At the r2SCAN level, Pd3Se6S2 (R-3) shows an atomic volume of 20.6 Å³ per atom.

According to G₀W₀@r²SCAN, LiZn8InSe7S3 (P2/m) has a theoretical fundamental band gap from G₀W₀ of 2.77 eV.